Calculated properties

Compound; Space group; Case; Method; Computed band gap [eV]
trigonal ordered Sn0.375Ge0.25Si0.375; P3m1; P = 0.5 GPa; HSE; 0.00